Task: estimate the PET-MAD-S 1.6+D3(BJ) (machine-learned potential) result for C5H5I3GaN in P21/c.
Answer: volume 18.8 Å^3/atom